Computed values

## Sc4RhInGa2 (space group R-3m), (11-20) surface, 11.8 Å film
DFT-r2SCAN results
surface energy: 1.12 J/m2

## RhBa₂(110) slab (space group #136), 10.1 Å thick film
DFT-r2SCAN results
surface energy: 0.33 J/m2

## GaInNAs(110) slab (space group #26), 16.4 Å thick film
r2SCAN+D4 results
surface energy: 0.83 J/m2

## Al₃Ga₂Ag(010) slab (space group #12), 4.3 Å thick film
mBEEF results
remark: doubtful: it includes the strain energy of another functional's geometry
surface energy: 0.86 J/m2